{"formula": "hydroxylated monoclinic HfO2(-111), with 2.3 terminal OH and 2.3 bridging OH per nm²", "case": "surface Hf atom (bonded to 6 O, and to Cl of the adsorbate; 2.0 Å below the adsorbate-free surface's top heavy atom) beside reacted SiMe3Cl (split into C3H9Si (on O) and Cl (on Hf)), coverage 0.76 per nm²", "xc": "PBEsol ΔSCF on r2SCAN+rVV10 geometries", "remark": "its lab check passed, but had no case like this; other products may be lower; less sure for a transition metal in a compound", "Hf 4f7/2 core-level shift with respect to the substrate line [eV]": 0.08}
{"formula": "hydroxylated α-cristobalite SiO₂(101) (single silanols, 4.9 OH/nm²)", "case": "Hf atom (in C3H11HfO3Si; bonded to 3 O, and to 2 O of the surface) of the adsorbed product of the step Hf-O-H* + SiMe3(NMe2) → Hf-O-SiMe3* + HNMe2 (earlier: HfCl4 binds at O-H and loses Cl as HCl, then H2O replaces the grafted group's Cl with OH, releasing HCl (three times)), adsorption density 0.61 nm⁻²", "xc": "HSE06 ΔSCF on r2SCAN+rVV10 geometries", "remark": "not checked against measurements; the product may have lower forms; less sure for a transition metal in a compound", "E_B(Hf 4f7/2) − E_B(Hf 4f7/2 of Hf bonded to 4 Cl in gas-phase HfCl₄) [eV]": -1.66}